formula  symmetry  system  functional  remark  result  measured
wurtzite AlP  P6₃mc  point defect Si_P, 1 in every 18 substituted  PBEsol  -  lattice constant a 3.863 Å; lattice constant c 6.381 Å; mean distance from the doped site to its 4 nearest neighbours 2.424 Å; change in volume per atom 0.693 %  -
rhombohedral ordered Ga₀.₅Al₀.₅P₀.₅Sb₀.₅  R3m  -  PBEsol  -  lowest optical phonon at the zone centre (negative if imaginary) 64.93 cm⁻¹  -
WVS4  -  sheet  HSEsol  doubtful: this k-mesh is coarse for a metal  work function 6.2 eV  -
orthorhombic ordered Sn₀.₅Ge₀.₅  Pmna  -  LDA  doubtful: it includes the strain energy of another functional's geometry  energy of formation 0.1 eV per atom  -
orthorhombic HfTiN  Cmmm  point defect Zr_Hf, 1 in every 8 substituted  PBEsol  -  density of states within about 0.4 eV of the Fermi level 0.482 states/eV per atom  -
AgCd  Pm-3m  neutral Cd vacancy, 32-atom cell  r2SCAN  -  mean outward shift of the defect site's first shell of neighbours -0.118 Å; largest shift of a host atom 0.118 Å  -
rhombohedral OsPt₄  R-3m  -  MACE-MPA-0 (machine-learned potential)  -  energy of formation 0.0 eV per atom  -
Sr₂NF  -  film, in (11-20) orientation,, t_film ≈ 8 Å, surface ∥ parent {110}_cubic, outermost F → Br  PBE  -  mean distance to the nearest neighbour 2.500 Å; height between the outermost atoms 7.282 Å; distance from a replaced site to the nearest atom of the rest of the film 3.210 Å  -
tetragonal Ba₂IrO₄ (001) surface  I4/mmm  d_slab = 6.5 Å  optB88-vdW  doubtful: it includes the strain energy of another functional's geometry  surface energy 0.6 J/m²  -
orthorhombic HfSnO₄ (100) surface  Cmmm  d_slab = 10.1 Å  r2SCAN  -  mean distance to the nearest neighbour 2.016 Å; distance between the film's outermost nuclei 9.314 Å; shortest distance between two atoms 1.957 Å  -
Ba2ZrTiO6  Fm-3m  neutral Zr vacancy, 40-atom cell  PBEsol  doubtful: the moment doesn't fit the electron count, so bands are partly filled on this k-mesh  net spin moment of the cell 3.333 μB; largest spin moment on one atom 0.345 μB  -
hexagonal In (10-10) surface  P6₃/mmc  d_slab = 5.8 Å  revPBE+D3(BJ)  -  work function 3.9 eV  In (I4/mmm): work function = 4.09 eV (polycrystal, photoelectric effect)